With PBEsol, we obtain for atomic site-swapping disorder in ZrAl in #63 (long-range order parameter S = 0.00, with 1 fully ordered and 0 fully disordered) (remark: the lattice partly rebuilt itself on relaxing; a cell changed shape, which a film might not allow) a typical nearest-neighbor distance d(Al–Al) of 2.66 Å, a typical d_NN(Al→Zr) of 2.83 Å and a typical nearest-neighbor distance d(Zr–Zr) of 2.97 Å.
With PBEsol, we obtain for Ni48Al12N40 in the amorphous state (melt-quench structure, spins initialised parallel) (remark: some light atoms bonded to each other; partly a metal with trapped N2 molecules; its elements have begun to separate, so it may depend on the cell's size; not fully relaxed; a learned potential made the glass) a typical Al–Al NN distance of 3.00 Å, an Al-to-closest-N separation (typ.) of 1.85 Å, an Al-to-closest-Ni separation (typ.) of 2.47 Å, a typical N–N NN distance of 2.76 Å, a N-to-closest-Ni separation (typ.) of 1.83 Å and a typical Ni–Ni NN distance of 2.41 Å.